We ran HSE06 without spin-orbit coupling, at 300 K on Cd$_2$OSe (I-42d, No. 122) (carriers: holes) and found that its HSE06 hole DOS effective mass without spin-orbit coupling is 2.38 mₑ.
When BaS3 (P-421m) (carriers: holes) is calculated with HSE06 without spin-orbit coupling, at 300 K, the HSE06 hole DOS effective mass without spin-orbit coupling is 2.38 mₑ.